Pb$_{3}$In$_{2}$O$_{6}$ (I4/mmm) by HSE06 → E$_{form}$ -1.1 eV atom⁻¹
NiAgPd$_{2}$Sn$_{2}$ (P3m1) by HSE06 → E$_{form}$ -0.4 eV atom⁻¹
CaPAsO$_{6}$ (P312) by revTPSS → E$_{form}$ -2.1 eV atom⁻¹
CaLu2O4 (Fd-3m) by r²SCAN → E$_{form}$ -3.6 eV atom⁻¹
Cr$_{3}$Mo$_{3}$Ge$_{2}$ (R32) by r²SCAN → E$_{form}$ 0.0 eV atom⁻¹
Nb$_{2}$MnSe$_{4}$ (C2/m), in the ferromagnetic phase by r²SCAN (remark: doubtful: it includes the strain energy of another functional's geometry) → E$_{form}$ -1.0 eV atom⁻¹
PtHg$_{4}$Cu$_{3}$ (Pmmm) by r2SCAN+SOC (remark: doubtful: it includes the strain energy of another functional's geometry) → E$_{form}$ 0.1 eV atom⁻¹
Sn$_{2}$In$_{2}$Te$_{5}$ (P$\bar{3}$m1) by rev-vdW-DF2 → E$_{form}$ -0.3 eV atom⁻¹